1. PbGeS3 [P21/c]: r²SCAN crystallographic density D_x 4.17 g/cm^3, ΔE vs. competing phases 61 meV atom⁻¹, cohesive energy 3.60 eV atom⁻¹; vs measured: PbGeS3 (monoclinic, P21/c): density 5.05 g/cm³
2. MoSeS [P-6m2]: r2SCAN+D4 crystallographic density D_x 5.90 g/cm^3, ΔE vs. competing phases 13 meV atom⁻¹
3. Pb2HgO3 [C2/c]: r2SCAN+rVV10 G-modulus 13.5 GPa, E 35.3 GPa
4. beta-BeO, carriers: holes: PBEsol, with HSE06's band energies mobility of holes along the most favourable axis, computed using full matrix elements 110 cm² V⁻¹ s⁻¹, μ_p in the basal plane of a uniaxial (tetragonal, trigonal or hexagonal) crystal 110 cm² V⁻¹ s⁻¹, c-axis hole mobility (tetragonal, trigonal or hexagonal crystal) 52 cm² V⁻¹ s⁻¹, weighted hole mobility μ(m*_DOS/m_e)^(3/2) 600 cm² V⁻¹ s⁻¹, hole transport lifetime τ_tr 84 fs, percentage of hole resistivity due to acoustic phonon scattering (rounded to the nearest 5%) 10 %